With r2SCAN+rVV10, we obtain for β-CsBiS2 [P21/c] an isochoric specific heat at 298 K of 0.235 J/(g K).
With r2SCAN meta-GGA, we obtain for SrIn2 [P63/mmc, hexagonal] a vibrational free energy (50 K) of 18 meV/atom, a vibrational free energy (100 K) of 11 meV/atom, a vibrational free energy (200 K) of -18 meV/atom, a vibrational free energy (298 K) of -59 meV/atom, a vibrational free energy (600 K) of -229 meV/atom and a vibrational free energy (1000 K) of -514 meV/atom.
With r2SCAN+rVV10, we obtain for BiTe2 [C2/m, monoclinic] (remark: without LO-TO splitting) a top optical phonon of 176 cm-1.
Calculations on Bi2Te2S [P21/m, monoclinic] with HSE06 + spin-orbit coupling yield a undoped conductivity over relaxation time (300 K) of 0.14 ×10¹⁸ per Ω m s, a undoped conductivity over relaxation time (600 K) of 2.0 ×10¹⁸ per Ω m s and a undoped conductivity over relaxation time (900 K) of 6.5 ×10¹⁸ per Ω m s.
Calculations on mobile electrons in Ca4Bi6O13 [Amm2, orthorhombic] with HSE06 + spin-orbit coupling yield a Seebeck coefficient at 900 K (doping 1e+18 per cm³) of -633 μV/K, a Seebeck coefficient at 900 K (doping 1e+19 per cm³) of -435 μV/K, a Seebeck coefficient at 900 K (doping 1e+20 per cm³) of -237 μV/K and a Seebeck coefficient at 900 K (doping 1e+21 per cm³) of -53 μV/K.
Calculations on electrons in Hg3SeS2 [Cmc21] with r2SCAN + spin-orbit coupling (remark: The undoped crystal's own electrons and holes change the coefficient by 10 μV/K or more up to 10¹⁸ per cm³ at 300 K, up to 10¹⁹ at 600 K and up to 10¹⁹ at 900 K, and the second set's often at heavier doping and lower temperature too. Those values hang on the gap, and on giving electrons and holes the same relaxation time. r2SCAN can close a real gap. HSE06 gives these bands a gap of 0.23 eV) yield a Seebeck coefficient at 300 K (doping 1e+18 per cm³) of -66 μV/K and a Seebeck coefficient at 300 K (doping 1e+19 per cm³) of -46 μV/K.
With PBEsol + spin-orbit coupling, we obtain for HfCo2Si2 [I4/mmm, tetragonal] a phonon energy below which half of the resistivity at 77 K lies of 14 meV.
Calculations on Y2Ru2Al [Immm, orthorhombic] with r2SCAN meta-GGA yield a rms displacement at 298 K (Y, a) of 0.095 Å, a rms displacement at 298 K (Y, b) of 0.094 Å, a rms displacement at 298 K (Y, c) of 0.085 Å, a rms displacement at 298 K (Ru, a) of 0.092 Å, a rms displacement at 298 K (Ru, b) of 0.094 Å and a rms displacement at 298 K (Ru, c) of 0.106 Å.
With r2SCAN meta-GGA, we obtain for BaB2S4 [P21/c, monoclinic] (at T = 300 K) a lattice thermal conductivity within one 100 nm grain (a) of 1.1 W/(m K), a lattice thermal conductivity within one 100 nm grain (b) of 1.8 W/(m K) and a lattice thermal conductivity within one 100 nm grain (c) of 2.2 W/(m K).
With r2SCAN+rVV10, we obtain for Rb3KTl4Cl8 [R-3m] a mean on site force constant (Rb) of 38 N/m, a mean on site force constant (K) of 29 N/m, a mean on site force constant (Tl) of 26 N/m and a mean on site force constant (Cl) of 29 N/m.
With HSE06 hybrid DFT, we obtain for K2Co(CO3)2·4H2O [P21/c, monoclinic] an electronic permittivity of 2.34, a refractive index of 1.53, a birefringence of 0.069, a reflectance below the gap of 0.044 and an electronic polarisability of 16.8 Å³ per formula unit.
Calculations on Ca2GeTe3 [Immm] with HSE06 hybrid DFT yield an electronic permittivity of 10.9, a refractive index of 3.30, a birefringence of 0.865, a reflectance below the gap of 0.286 and an electronic polarisability of 33.3 Å³ per formula unit.
Calculations on Rb2PbO3 [Cmc21, orthorhombic] with r2SCAN meta-GGA yield a mean on site force constant (Rb) of 40 N/m, a mean on site force constant (Pb) of 341 N/m and a mean on site force constant (O) of 126 N/m.
With r2SCAN+U, we obtain for rhodonite (manganese metasilicate) [P-1, triclinic] (remark: without LO-TO splitting) a top optical phonon of 1131 cm-1.
With r2SCAN+U, we obtain for NiCoF4 [Cmmm, orthorhombic] (at T = 300 K) a lattice thermal conductivity within one 100 nm grain (a) of 7.7 W/(m K), a lattice thermal conductivity within one 100 nm grain (b) of 7.2 W/(m K) and a lattice thermal conductivity within one 100 nm grain (c) of 14 W/(m K).
With r2SCAN+U, we obtain for lithium chromium pyrophosphate [P21, monoclinic] (at T = 300 K) a frequency below which heat is carried (50%) of 63 cm-1 and a frequency below which heat is carried (90%) of 156 cm-1.
With HSE06 + spin-orbit coupling, we obtain for electrons in pyrite-type RuS2 [Pa-3] a Seebeck coefficient at 900 K (doping 1e+18 per cm³) of -514 μV/K, a Seebeck coefficient at 900 K (doping 1e+19 per cm³) of -318 μV/K and a Seebeck coefficient at 900 K (doping 1e+20 per cm³) of -141 μV/K.
With r2SCAN meta-GGA, we obtain for Mg15ZnO16 [P4/mmm] a strongest infrared line of 392 cm-1, a strongest infrared line's intensity of 10392 km/mol, a total infrared intensity of 19123 km/mol and a highest polar longitudinal frequency of 711 cm-1.
Calculations on Sr3Y2UP6 [C2/m, monoclinic] (at T = 600 K) with r2SCAN+rVV10 yield a cubic forces at classical thermal displacements percent of harmonic of 23, a four phonon percent of heat carrying phonons scattering of 8 and a tunnelling percent of conductivity of 5.
With r2SCAN + spin-orbit coupling, we obtain for Zn2Sn2As3N [C2, monoclinic] (remark: The undoped crystal's own electrons and holes change the coefficient by 10 μV/K or more up to 10¹⁹ per cm³ at 300 K, up to 10²⁰ at 600 K and up to 10²⁰ at 900 K, and the second set's often at heavier doping and lower temperature too. Those values, of which some even have their sign reversed, hang on the gap, and on giving electrons and holes the same relaxation time. r2SCAN usually makes a gap too narrow. HSE06 gives these bands a gap of 0.27 eV) a undoped Seebeck coefficient with scattering by density of states (300 K) of -93 μV/K, a undoped Seebeck coefficient with scattering by density of states (600 K) of -56 μV/K and a undoped Seebeck coefficient with scattering by density of states (900 K) of -39 μV/K.
With r2SCAN + spin-orbit coupling, we obtain for holes in Na2Te2O7 [Imma] (remark: The holes are so heavy that they may hop rather than move in bands, which the calculation assumes) a Seebeck coefficient at 600 K (doping 1e+18 per cm³) of 793 μV/K, a Seebeck coefficient at 600 K (doping 1e+19 per cm³) of 594 μV/K, a Seebeck coefficient at 600 K (doping 1e+20 per cm³) of 396 μV/K and a Seebeck coefficient at 600 K (doping 1e+21 per cm³) of 194 μV/K.
With r2SCAN + spin-orbit coupling, we obtain for mobile electrons in CuMg2InS4 [I-42m, tetragonal] a Seebeck coefficient at 600 K (doping 1e+18 per cm³) of -401 μV/K, a Seebeck coefficient at 600 K (doping 1e+19 per cm³) of -211 μV/K and a Seebeck coefficient at 600 K (doping 1e+20 per cm³) of -72 μV/K.
With r2SCAN+rVV10, we obtain for tetragonal CsAuI3 perovskite [I4/mmm] an energy above hull of 0.0 meV/atom, a cohesive energy of 2.61 eV/atom, a density of 5.83 g/cm³ and a formation energy with spin-orbit coupling of -0.804 eV/atom.
With r2SCAN+rVV10, we obtain for ordered CaTe0.2Se0.8 [I4/m, tetragonal] a mean phonon frequency (Ca) of 173 cm-1, a mean phonon frequency (Te) of 107 cm-1 and a mean phonon frequency (Se) of 125 cm-1.